Computed values

rhombohedral K$_{8}$Na$_{3}$Tl$_{13}$ (R-3m), neutral Na on the Tl site (next to 4 K, 2 Na and 6 Tl), 24-atom cell by r²SCAN+SOC → DOS near E$_{F}$ (about ±0.4 eV) 0.342 states/eV per atom
NiAl2O4 (I41/amd), Ru substituting for Al, 1 in 8 by GGA-PBEsol → DOS near E$_{F}$ (about ±0.4 eV) 0.465 states/eV per atom, spin polarization near the Fermi level -83.88 %, total spin magnetic moment of the cell 9 μB, max. atomic spin moment m$_{s}$ 1.523 μB
tetragonal Al$_{2}$BaGa$_{2}$Sr (P4mm), neutral Ga vacancy (site 1 of 2), 24-atom cell by HSE06 → DOS near E$_{F}$ (about ±0.4 eV) 0.364 states/eV per atom
cubic F$_{6}$HgK$_{2}$Li (Fm-3m) by r²SCAN → DOS near E$_{F}$ (about ±0.4 eV) 0.450 states/eV per atom
triclinic CoFe$_{5}$ (P-1) by LDA → DOS near E$_{F}$ (about ±0.4 eV) 0.711 states/eV per atom, spin polarization near the Fermi level -12.16 %, max. atomic spin moment m$_{s}$ 2.611 μB
trigonal Ba$_{3}$BiO$_{9}$Sc$_{2}$ (P-3m1), neutral Sc on the Ba site (site 1 of 2), 30-atom cell by optB88-vdW → DOS near E$_{F}$ (about ±0.4 eV) 0.475 states/eV per atom
hexagonal Cu$_{3}$Sn (P6$_{3}$/mmc) by rev-vdW-DF2 → DOS near E$_{F}$ (about ±0.4 eV) 0.258 states/eV per atom
monoclinic B$_{3}$GaN$_{2}$P$_{2}$ (Cm), Si atom occupying a Ga lattice site (3-fold site), 1 in 4 by r²SCAN+D3(BJ) → DOS near E$_{F}$ (about ±0.4 eV) 0.132 states/eV per atom
tetragonal In$_{3}$Pd$_{12}$Sn (P4/mmm), neutral In vacancy (site 1 of 2), 32-atom cell by r²SCAN+SOC → DOS near E$_{F}$ (about ±0.4 eV) 0.748 states/eV per atom
CoPt4Ni3Si8 (Pm), neutral Pt vacancy (site 1 of 4), 32-atom cell by vdW-DF2 → DOS near E$_{F}$ (about ±0.4 eV) 0.279 states/eV per atom
tetragonal ordered NbW$_{0.25}$Mo$_{0.75}$ (P4/mmm), Ta atom occupying a Mo lattice site (site 1 of 2), 1 in 12 by vdW-DF2 → DOS near E$_{F}$ (about ±0.4 eV) 0.756 states/eV per atom
monoclinic CGeSi (Cm) by r²SCAN+SOC → DOS near E$_{F}$ (about ±0.4 eV) 0.096 states/eV per atom
hexagonal C$_{2}$Nb$_{4}$SiSn (P-6m2), neutral Si on the C site, 32-atom cell by HSE06 → DOS near E$_{F}$ (about ±0.4 eV) 0.366 states/eV per atom
hexagonal Co$_{6}$Si$_{6}$Zr (P6/mmm) by WC → DOS near E$_{F}$ (about ±0.4 eV) 0.641 states/eV per atom
Nb2VAu2 (I4/mmm), Ti substituting for V, 1 in 5 by GGA-PBEsol → DOS near E$_{F}$ (about ±0.4 eV) 0.742 states/eV per atom
Fe2P-type Co$_{2}$P, Au atom occupying a Co lattice site (4-fold site), 1 in 18 by optB88-vdW → DOS near E$_{F}$ (about ±0.4 eV) 0.893 states/eV per atom, spin polarization near the Fermi level -32.64 %, total spin magnetic moment of the cell 6.231 μB, max. atomic spin moment m$_{s}$ 0.864 μB
CoAlGe (P4/nmm) by LDA → DOS near E$_{F}$ (about ±0.4 eV) 0.626 states/eV per atom
TaCuGe (Pnma), neutral Ge vacancy, 24-atom cell by HSE06 → DOS near E$_{F}$ (about ±0.4 eV) 0.267 states/eV per atom
tetragonal Cu$_{2}$PdTi$_{2}$ (P4/nmm), neutral Ti vacancy (10-fold site), 40-atom cell by r²SCAN+D3(BJ) → DOS near E$_{F}$ (about ±0.4 eV) 0.551 states/eV per atom
orthorhombic Ni$_{3}$Ti$_{2}$ (Cmcm) by HSE06 → DOS near E$_{F}$ (about ±0.4 eV) 0.456 states/eV per atom
orthorhombic Cr$_{3}$Mo$_{5}$N$_{8}$ (Pmm2) by HSE06 → DOS near E$_{F}$ (about ±0.4 eV) 0.358 states/eV per atom
Ta2Mo2S3Se5 (P3m1) by r²SCAN+SOC → DOS near E$_{F}$ (about ±0.4 eV) 0.350 states/eV per atom
tetragonal SiZr$_{2}$ (I4/mcm), Cd atom occupying a Si lattice site, 25% Cd by HSE06 → DOS near E$_{F}$ (about ±0.4 eV) 0.529 states/eV per atom
monoclinic Cr$_{2}$HfTa$_{2}$Ti (C2/m) by GGA-PBEsol → DOS near E$_{F}$ (about ±0.4 eV) 0.972 states/eV per atom, mixing energy relative to TiTaCr and HfTaCr in the Imma structure 12.89 meV atom⁻¹